Calculated properties

[PET-MAD-S 1.6 (machine-learned potential)] TiNb₂Al₉ (Fmmm, no. 69) (remark: without LO-TO splitting): highest zone-center phonon frequency = 366 cm⁻¹